Computed values

Formula, Space group, Theory, Result
LiBa2ReN4, P21/m, r2SCAN, nearest neighbours (Re–N) 1.80 Å; nearest neighbours (Li–N) 1.94 Å; nearest neighbours (Ba–N) 2.78 Å
AuGaCr4S8, F-43m, r2SCAN and PBEsol+U, static dielectric constant 14